DFT results

Formula, Symmetry, System, Method, Mean outward relaxation of the nearest neighbours around the defect [Å], Maximum host-atom displacement [Å]
cubic TaRuFeAl, "F-43m, #216", "neutral antisite iron on the tantalum sublattice, 32-atom supercell", r²SCAN, -0.033, 0.040
monoclinic Zr2Mo3Si4, "P21/c, #14", "neutral vacant molybdenum site (14-fold site), 36-atom supercell", r²SCAN, -0.027, 0.115
orthorhombic ordered Si0.5Ge0.5, "Imm2, #44", "neutral vacant silicon site (site 5 of 5), 32-atom supercell", r²SCAN, -0.148, 0.284
trigonal InSb5Te9, "P3m1, #156", "neutral vacant antimony site (site 4 of 5), 45-atom supercell", r²SCAN+D3(BJ), -0.056, 0.251